DFT results

When Sr2CoRuO6 [#12] is calculated with derived from the RPA on the spins' coupling (on r2SCAN+U's orbitals), the absolute RPA energy difference between the ferromagnetic state and the lowest-energy competing magnetic order is 55 meV per magnetic atom.